Simulation summary

| formula | functional | DD-r2SCANH minimum direct gap minus fundamental gap [eV] |
|---|---|---|
| antiperovskite Mg3AsN | DD-r2SCANH with spin-orbit coupling | 0.00 |